Simulation summary

| Crystal | Symmetry | System | Theory | Remark | Result |
|---|---|---|---|---|---|
| Zr₂IrZn | P2₁/m | (100) surface, 10.1 Å film | WC | - | D(E) averaged from about 0.2 eV below to about 0.2 eV above EF 0.815 states/eV per atom |
| TiNb₂Cu | P4mm | - | DFT-LDA | - | D(E) averaged from about 0.2 eV below to about 0.2 eV above EF 0.975 states/eV per atom; average Fermi velocity 3.289 10⁵ m/s |
| Y3RuAl3Sn2 | P-62m | (10-10) surface, 18.6 Å film | DFT (PBEsol) | - | D(E) averaged from about 0.2 eV below to about 0.2 eV above EF 0.540 states/eV per atom |
| LaPt₂Zn₄ | P4₂/mnm | (001) surface, 10.5 Å film | WC | doubtful | D(E) averaged from about 0.2 eV below to about 0.2 eV above EF 0.500 states/eV per atom |
| Ag₄Cu₅ | - | slab cut parallel to the (001) plane, about 12 Å thick ({531} on the underlying cubic axes), with Rh for the outermost Ag | DFT (PBEsol) | - | D(E) averaged from about 0.2 eV below to about 0.2 eV above EF 0.512 states/eV per atom |
| Zr₃O | - | slab cut parallel to the (112̄0) plane, about 11 Å thick, with Ti for the outermost Zr | HSE06 hybrid DFT | - | D(E) averaged from about 0.2 eV below to about 0.2 eV above EF 0.406 states/eV per atom; spin polarization near the Fermi level 2.72 %; largest on-site spin moment 1.166 μB |
| Pt₃Cu | R3̄m | - | r2SCAN+SOC | - | D(E) averaged from about 0.2 eV below to about 0.2 eV above EF 1.084 states/eV per atom; average Fermi velocity 3.920 10⁵ m/s |
| CrNi5Zn4 | P4/mmm | - | r2SCAN meta-GGA | - | D(E) averaged from about 0.2 eV below to about 0.2 eV above EF 0.535 states/eV per atom |
| TiTa₆Nb₂ | P3̄m1 | (112̄0) surface, 4.6 Å film | r2SCAN meta-GGA | - | D(E) averaged from about 0.2 eV below to about 0.2 eV above EF 1.413 states/eV per atom |
| Y₅RhPd₄ | P4/mmm | (101) surface, 6.8 Å film | r2SCAN meta-GGA | - | D(E) averaged from about 0.2 eV below to about 0.2 eV above EF 0.633 states/eV per atom |
| hR24-WB₃ | R3̄m | - | WC | - | D(E) averaged from about 0.2 eV below to about 0.2 eV above EF 0.098 states/eV per atom |
| IrCo2Al | P4/mmm | (110) surface, 7.4 Å film | DFT-LDA | doubtful | D(E) averaged from about 0.2 eV below to about 0.2 eV above EF 1.545 states/eV per atom |
| MgInSnBi | P4mm | (110) surface, 9.7 Å film | MGGAC | doubtful | D(E) averaged from about 0.2 eV below to about 0.2 eV above EF 0.336 states/eV per atom |
| Ag₃Zn₃Al₂ | C2/m | (010) surface, 11.4 Å film | DFT (PBEsol) | - | D(E) averaged from about 0.2 eV below to about 0.2 eV above EF 0.349 states/eV per atom |
| ZrB₁₂ | Fm3̄m | (001) surface, 11.0 Å film | HSE06 hybrid DFT | - | D(E) averaged from about 0.2 eV below to about 0.2 eV above EF 0.118 states/eV per atom |
| Fe₅GaAl₄ | P4/mmm | (110) surface, 6.0 Å film | r2SCAN meta-GGA | - | D(E) averaged from about 0.2 eV below to about 0.2 eV above EF 0.645 states/eV per atom; spin polarization near the Fermi level -43.00 %; largest on-site spin moment 2.824 μB |
| WO₂ | Fm3̄m | (110) surface, 3.5 Å film | OFR2 | - | D(E) averaged from about 0.2 eV below to about 0.2 eV above EF 0.759 states/eV per atom |
| Ru₃RhCo₃ | R3m | (112̄0) surface, 5.2 Å film | r2SCAN meta-GGA | - | D(E) averaged from about 0.2 eV below to about 0.2 eV above EF 1.202 states/eV per atom; spin polarization near the Fermi level 6.35 %; largest on-site spin moment 2.092 μB |
| BaCoO₃ | Cmcm | (100) surface, 8.5 Å film | r2SCAN+rVV10 | - | D(E) averaged from about 0.2 eV below to about 0.2 eV above EF 0.179 states/eV per atom; spin polarization near the Fermi level 47.39 %; largest on-site spin moment 1.966 μB |
| Cu8Sb | - | (110) film, about 11 Å thick, with Mn for the outermost Cu | r2SCAN meta-GGA | - | D(E) averaged from about 0.2 eV below to about 0.2 eV above EF 0.472 states/eV per atom; spin polarization near the Fermi level -43.78 %; largest on-site spin moment 4.264 μB |
| Mg₂LaZn₂Sn₂ | - | slab cut parallel to the (112̄0) plane, about 9 Å thick (on the ordered crystal's own axes), with In for the outermost Mg | r2SCAN meta-GGA | - | D(E) averaged from about 0.2 eV below to about 0.2 eV above EF 0.294 states/eV per atom |
| RhPt₂Ga₂ | P3̄m1 | (101̄1) surface, 8.8 Å film | r2SCAN+SOC | - | D(E) averaged from about 0.2 eV below to about 0.2 eV above EF 0.471 states/eV per atom |
| Au₂Ga₅ | - | slab cut parallel to the (001) plane, about 10 Å thick (on the ordered crystal's own axes), with Cu for the outermost Au | HSE06 hybrid DFT | doubtful | D(E) averaged from about 0.2 eV below to about 0.2 eV above EF 0.229 states/eV per atom |
| Fe₂PtPd | P4/mmm | (110) surface, 7.6 Å film | HISS | doubtful: the run may have ended in a false, metastable or unconverged electronic or spin state | D(E) averaged from about 0.2 eV below to about 0.2 eV above EF 0.256 states/eV per atom; spin polarization near the Fermi level -28.93 %; largest on-site spin moment 3.590 μB |
| Hf₂Ni₂Au | P4/mbm | (100) surface, 3.5 Å film | DFT-LDA | - | D(E) averaged from about 0.2 eV below to about 0.2 eV above EF 0.875 states/eV per atom |
| Pd₃Cu₇ | C2/m | (100) surface, 6.4 Å film | HSE06 hybrid DFT | doubtful | D(E) averaged from about 0.2 eV below to about 0.2 eV above EF 0.210 states/eV per atom |
| WMo₂Ru₃ | P6̄m2 | (112̄0) surface, 6.9 Å film | GAM | - | D(E) averaged from about 0.2 eV below to about 0.2 eV above EF 1.276 states/eV per atom |
| Hf2CSi | P63/mmc | - | HSE06 hybrid DFT | - | D(E) averaged from about 0.2 eV below to about 0.2 eV above EF 0.268 states/eV per atom |
| CaYPt₂ | Amm2 | - | optB88-vdW | - | D(E) averaged from about 0.2 eV below to about 0.2 eV above EF 0.445 states/eV per atom; average Fermi velocity 5.132 10⁵ m/s |
| CuO2Br | R-3m | - | OFR2 | - | D(E) averaged from about 0.2 eV below to about 0.2 eV above EF 0.545 states/eV per atom; average Fermi velocity 3.495 10⁵ m/s; spin polarization near the Fermi level -17.87 %; largest on-site spin moment 0.480 μB |
| ScHfRuCo | F4̄3m | (110) surface, 6.7 Å film | HSE06 hybrid DFT | doubtful | D(E) averaged from about 0.2 eV below to about 0.2 eV above EF 0.544 states/eV per atom |
| Ir₇Rh₂ | P3̄1m | (112̄0) surface, 7.0 Å film | DFT (PBEsol) | doubtful | D(E) averaged from about 0.2 eV below to about 0.2 eV above EF 1.376 states/eV per atom |